First-principles data

CsKCaH$_{4}$ (cesium potassium calcium hydride) (I4mm, no. 107) | PET-OMAD-S+D3(BJ) (machine-learned potential) | volume per atom: 19.6 Å³ per atom
intermetallic V$_{5}$Mo (P-3m1, no. 164) | PET-OMAD-S (machine-learned potential) | volume per atom: 13.3 Å³ per atom
intermetallic SrHfPd$_{2}$ (P4/mmm, no. 123) | WC | density of states within about 0.2 eV of the Fermi energy: 0.603 states/eV per atom | avg. Fermi velocity v$_{F}$: 4.366 10⁵ m/s
Mg$_{2}$YSi$_{2}$ (magnesium yttrium silicide) (P4/mmm, no. 123) | SCAN | volume per atom: 19.9 Å³ per atom